First-principles data

- potassium sodium copper sulfide KNaCu6S4 in Cm, No. 8, (111)-oriented surface: r²SCAN+rVV10 E_surf 0.54 J m-2
- Ca3Sc2Ta2Mo3O20 in C2/c, No. 15, (010)-oriented surface: r2SCAN E_surf 0.52 J m-2